First-principles data

According to r2SCAN-D4//ωB97X-D3(BJ), the gas-phase dissociative ionization e⁻ + GaMeEt → GaEt⁺ + CH3 + 2 e⁻ (remark: not checked against measurements) has a reaction threshold energy from thermochemistry at 0 K of 8.74 eV.
At the ωB97M-V//ωB97X-D3(BJ) level, the gas-phase ion-pair formation e⁻ + Rh(MeCp)(CO)2 → Rh(MeCp)(CO)⁻ + CO⁺ + e⁻ (remark: not checked against measurements) shows a reaction threshold energy from thermochemistry at 0 K of 14.95 eV.
According to PBE0-D3(BJ)//ωB97X-D3(BJ), the gas-phase dissociative electron attachment e⁻ + PbF → Pb⁻ + F (remark: not checked against measurements) has a reaction threshold energy from thermochemistry at 0 K of 3.48 eV.
At the CCSD(T)//ωB97X-D3(BJ) level, the electron-induced loss of a singly charged bromine cation from gas-phase SiOFBr leaving neutral SiOF and 2 free electrons (remark: not checked against measurements) shows a reaction threshold energy from thermochemistry at 0 K of 15.33 eV.
According to PBE0-D3(BJ)//ωB97X-D3(BJ), the reaction CHFBrI(g) + e⁻ → CHBrI⁺(g) + F⁻(g) + e⁻ (remark: not checked against measurements) has a reaction threshold energy from thermochemistry at 0 K of 9.14 eV.
According to PBE0-D3(BJ)//ωB97X-D3(BJ), the gas-phase dissociative ionization e⁻ + BH2(NMe3) → BH(NMe3)⁺ + H + 2 e⁻ (remark: not checked against measurements) has a reaction threshold energy from thermochemistry at 0 K of 9.72 eV.
According to r2SCAN-D4//ωB97X-D3(BJ), the fragmentation of gas-phase CH₃CF=CH₂ into neutral CH₃CCH₂ and the atomic fluorine anion upon electron capture (parent molecule: 2-fluoropropene) (remark: not checked against measurements) has a reaction threshold energy from thermochemistry at 0 K of 1.89 eV.
According to PBE0-D3(BJ)//ωB97X-D3(BJ), the gas-phase dissociative electron attachment e⁻ + InH3(PMe3) → InH3⁻ + PMe3 (remark: not checked against measurements) has a reaction threshold energy from thermochemistry at 0 K of 0.36 eV.